Calculated properties

[harmonic transition-state theory on optB88-vdW//rev-vdW-DF2] HF* → F* + H* on Al-terminated Al3Ti(110) with 15.0 F/nm² preadsorbed, slab area 1.4 × 10⁻¹⁴ cm² per cell (remark: the same calculation in rev-vdW-DF2 missed its lab check on clean surfaces' barriers; the surface itself rearranges; the layer rearranges into a lower form than its reference; the layer has a lower arrangement that the search missed; the barrier may be too high, as the path starts above the reactants' lowest state; counts from the reactant's rearranged layer; the top may be too high, as its layer is in a higher form than the reactant's; may include a further rebuilding of the surface; a lower path, on which other bonds change too, may exist; the saddle is mainly another motion than the bond's breaking): log10 of the rate constant of the forward reaction in s⁻¹ at 200 °C = -4.8, log10 of the rate constant of the forward reaction in s⁻¹ at 300 °C = -2.0, log10 of the rate constant of the forward reaction in s⁻¹ at 400 °C = -0.1
[harmonic transition-state theory on RPBE//rev-vdW-DF2] dissociation of adsorbed HCOO into adsorbed HCO and O on Ir(100): log10 of the rate constant of the forward reaction in s⁻¹ at 200 °C = 2.7, log10 of the rate constant of the forward reaction in s⁻¹ at 300 °C = 4.3, log10 of the rate constant of the forward reaction in s⁻¹ at 400 °C = 5.5, log₁₀(k_−1/s⁻¹), reverse step, per site with θ = 1 for each reacting adsorbate, T = 300 °C = 7.6
[harmonic transition-state theory on optB88-vdW//rev-vdW-DF2] reaction Rh(EtCp)(CO)2* → Rh(cyclo[C(CHCH3)CHCHCHCH])(CO)2* + H* on Rh(111) precovered with 10.2 H per nm², slab area 1.57 × 10⁻¹⁴ cm² per cell (remark: the same calculation in rev-vdW-DF2 missed its lab check on clean surfaces' barriers; may be too fast, as any rise to the separated fragments isn't counted): log10 of the rate constant of the forward reaction in s⁻¹ at 200 °C = 7.5, log10 of the rate constant of the forward reaction in s⁻¹ at 300 °C = 8.4, log10 of the rate constant of the forward reaction in s⁻¹ at 400 °C = 9.0, log10(reaction probability per collision from the gas) at 300 °C, site blocking by the layer ignored = 0.0
[harmonic transition-state theory on rev-vdW-DF2] the reaction CH3CH2I* → CH3CHI* + H* on Mo(110) precovered with 5.3 I per nm², 1.12 nm² cell (remark: this method missed its lab check on clean surfaces' barriers; the barrier may be too high, as the path starts above the reactants' lowest state; the layer rearranges into a higher form than its reference, and a lower one may exist): log10 of the rate constant of the forward reaction in s⁻¹ at 200 °C = 1.3, log10 of the rate constant of the forward reaction in s⁻¹ at 300 °C = 3.2, log10 of the rate constant of the forward reaction in s⁻¹ at 400 °C = 4.6, log10(reaction probability per collision from the gas) at 300 °C, site blocking by the layer ignored = -6.8
[harmonic transition-state theory on RPBE//rev-vdW-DF2] HI* → H* + I* bond scission on Si-terminated Mo3Si (110) pre-covered with 6.7 I nm⁻², slab area 1.35 × 10⁻¹⁴ cm² per cell: log10 of the rate constant of the forward reaction in s⁻¹ at 200 °C = 3.4, log10 of the rate constant of the forward reaction in s⁻¹ at 300 °C = 5.1, log10 of the rate constant of the forward reaction in s⁻¹ at 400 °C = 6.2, log₁₀(k_−1/s⁻¹), reverse step, per site with θ = 1 for each reacting adsorbate, T = 300 °C = 9.8
[harmonic transition-state theory on rev-vdW-DF2] the reaction Sc(Me-amd)Cp2* → ScCp2* + Me-amd* on Al/Sc-terminated Al3Sc(111) precovered with 6.9 H per nm², 2.03 nm² cell, Me-amd: N,N'-dimethylacetamidinate (remark: this method missed its lab check on clean surfaces' barriers; the search may have missed a lower arrangement of the layer; only an estimate, as no saddle converged; may be too fast, as any rise to the separated fragments isn't counted; further bonds break past the saddle): log10 of the rate constant of the forward reaction in s⁻¹ at 200 °C = -0.5, log10 of the rate constant of the forward reaction in s⁻¹ at 300 °C = 1.5, log10 of the rate constant of the forward reaction in s⁻¹ at 400 °C = 2.8
[harmonic transition-state theory on r2SCAN+rVV10//rev-vdW-DF2] the reaction Ru(chd)(CO)* → Ru(chd)* + CO* on Al/Ru-terminated RuAl(110), chd: 1,3-cyclohexadiene (remark: the same calculation in rev-vdW-DF2 missed its lab check on barriers; the slab's lower magnetic state isn't used): log10 of the rate constant of the forward reaction in s⁻¹ at 200 °C = 8.7, log10 of the rate constant of the forward reaction in s⁻¹ at 300 °C = 9.6, log10 of the rate constant of the forward reaction in s⁻¹ at 400 °C = 10.2, log₁₀(k_−1/s⁻¹), reverse step, per site with θ = 1 for each reacting adsorbate, T = 300 °C = 8.5
[harmonic transition-state theory on RPBE//rev-vdW-DF2] the reaction CH2C* → CHC* + H* on Mo/Si-terminated tetragonal MoSi2(110) (remark: a much lower path may exist): log10 of the rate constant of the forward reaction in s⁻¹ at 200 °C = -3.1, log10 of the rate constant of the forward reaction in s⁻¹ at 300 °C = -0.3, log10 of the rate constant of the forward reaction in s⁻¹ at 400 °C = 1.8, log₁₀(k_−1/s⁻¹), reverse step, per site with θ = 1 for each reacting adsorbate, T = 300 °C = 6.6
[harmonic transition-state theory on RPBE//rev-vdW-DF2] CH3NC* → CH2NC* + H* on the Si/Ti-terminated C54-TiSi2(131) surface (lattice parameters a < b < c): log10 of the rate constant of the forward reaction in s⁻¹ at 200 °C = 2.7, log10 of the rate constant of the forward reaction in s⁻¹ at 300 °C = 4.4, log10 of the rate constant of the forward reaction in s⁻¹ at 400 °C = 5.5, log₁₀(k_−1/s⁻¹), reverse step, per site with θ = 1 for each reacting adsorbate, T = 300 °C = 8.6
[harmonic transition-state theory on optB88-vdW//rev-vdW-DF2] reaction Cu(iPr-amd)* → Cu(CH3CH(CH2)NC(CH3)NCH(CH3)CH3)* + H* on Al-terminated θ-CuAl2(001) precovered with 5.5 C2H5 per nm², 1.83 nm² cell, iPr-amd: N,N'-diisopropylacetamidinate (remark: the same calculation in rev-vdW-DF2 missed its lab check on clean surfaces' barriers; the surface itself rearranges; the layer rearranges into a higher form than its reference, and a lower one may exist; an adsorbed state may be short-lived; may be too fast, as any rise to the separated fragments isn't counted): log10 of the rate constant of the forward reaction in s⁻¹ at 200 °C = -6.8, log10 of the rate constant of the forward reaction in s⁻¹ at 300 °C = -3.4, log10 of the rate constant of the forward reaction in s⁻¹ at 400 °C = -1.0
[harmonic transition-state theory on rev-vdW-DF2] the reaction SiCl2N(CH3)2* → N(CH3)2* + SiCl2* on Si-terminated HfSi(210) (axes b < c < a) (remark: this method missed its lab check on barriers): log10 of the rate constant of the forward reaction in s⁻¹ at 200 °C = 6.3, log10 of the rate constant of the forward reaction in s⁻¹ at 300 °C = 7.6, log10 of the rate constant of the forward reaction in s⁻¹ at 400 °C = 8.5, log₁₀(k_−1/s⁻¹), reverse step, per site with θ = 1 for each reacting adsorbate, T = 300 °C = 8.9
[harmonic transition-state theory on rev-vdW-DF2] the reaction Al(C2H5)I2* → Al(C2H5)I* + I* on Al-terminated D023-ZrAl3(110) (remark: this method missed its lab check on barriers): log10 of the rate constant of the forward reaction in s⁻¹ at 200 °C = 11.8, log10 of the rate constant of the forward reaction in s⁻¹ at 300 °C = 12.0, log10 of the rate constant of the forward reaction in s⁻¹ at 400 °C = 12.1, log₁₀(k_−1/s⁻¹), reverse step, per site with θ = 1 for each reacting adsorbate, T = 300 °C = 9.4, base-10 logarithm of the reactive sticking coefficient at 300 °C = 0.0